- Ga3N2As [P3m1], on the lattice of Ga3N2P: DFT-PBEsol mean density of states in a window of roughly ±0.4 eV centred on E_F 0.111 states/eV per atom
- monoclinic HfNb5C5 [Cm]: SCAN mean density of states in a window of roughly ±0.4 eV centred on E_F 0.276 states/eV per atom
- hexagonal MoReS3Se [P-6m2], +3% equibiaxial strain in (0001): PBE+D3(BJ) mean density of states in a window of roughly ±0.4 eV centred on E_F 0.504 states/eV per atom, E_strained − E_unstrained 17.41 meV atom⁻¹, mean in-plane normal stress in the tension-positive convention 4.540 GPa
- FeTaO4 [P21/c]: DFT (LDA) (remark: not the ground state) mean density of states in a window of roughly ±0.4 eV centred on E_F 0.588 states/eV per atom, spin polarisation near the Fermi level -36.97 %, max. atomic spin moment m_s 3.749 μ_B; vs experiment: FeTaO4 (P42/mnm): ordered moment 2.96 μB (for Fe, 77 K)
- orthorhombic Ag5In3Bi4 [Pmm2]: revPBE+D3(BJ) mean density of states in a window of roughly ±0.4 eV centred on E_F 0.388 states/eV per atom
- orthorhombic ordered HfNiGe0.5Si0.5 [Pmn21]: DFT-PBE (remark: doubtful: the average over energy may be far from the value at the Fermi level itself, and can even change the other way) mean density of states in a window of roughly ±0.4 eV centred on E_F 0.380 states/eV per atom
- orthorhombic Mn [Fmmm], P = 5 GPa: DFT-PBE mean density of states in a window of roughly ±0.4 eV centred on E_F 1.648 states/eV per atom, max. atomic spin moment m_s 1.326 μ_B; vs experiment: Mn (γ) at ambient pressure: ordered moment 2.4 μB (for Mn, antiferromagnetic)
- TaNb5Mo6Al4 [C2], +1.2% biaxial strain in the (001) plane: vdW-DF (remark: doubtful) mean density of states in a window of roughly ±0.4 eV centred on E_F 0.869 states/eV per atom
- monoclinic CuIn2Al3O8 [Cm], +0.8% equibiaxial strain in (001): DFT-PBE (remark: doubtful) mean density of states in a window of roughly ±0.4 eV centred on E_F 0.111 states/eV per atom, spin polarisation near the Fermi level -23.16 %
- orthorhombic HFeO2 [Pnma]: DFT-PBEsol mean density of states in a window of roughly ±0.4 eV centred on E_F 0.536 states/eV per atom, spin polarisation near the Fermi level -87.49 %, max. atomic spin moment m_s 0.922 μ_B; vs experiment: HFeO2 (α (goethite), Pnma): ordered moment 4 μB (for Fe)
- trigonal Ge2Sn [P3m1], -0.75% equibiaxial strain in (0001): DFT-PBE mean density of states in a window of roughly ±0.4 eV centred on E_F 0.151 states/eV per atom, mean in-plane normal stress in the tension-positive convention -0.790 GPa
- orthorhombic Ir5Rh [Pmm2]: DFT (LDA) mean density of states in a window of roughly ±0.4 eV centred on E_F 1.296 states/eV per atom
- trigonal GeSi5C5Sn [P3m1], -2.4% equibiaxial strain in (0001): GFN1-xTB (tight binding) mean density of states in a window of roughly ±0.4 eV centred on E_F 0.235 states/eV per atom
- Sn3Ge3As8 [R-3m]: DFT-PBEsol mean density of states in a window of roughly ±0.4 eV centred on E_F 0.580 states/eV per atom
- tetragonal Ni9Al2Ge [P4/mmm], +0.75% equibiaxial strain in (100): DFT-r2SCAN (remark: doubtful) mean density of states in a window of roughly ±0.4 eV centred on E_F 0.594 states/eV per atom, spin polarisation near the Fermi level -45.42 %
- orthorhombic MnFeNiO4 [Imma]: DFT-PBEsol mean density of states in a window of roughly ±0.4 eV centred on E_F 0.355 states/eV per atom, max. atomic spin moment m_s 3.402 μ_B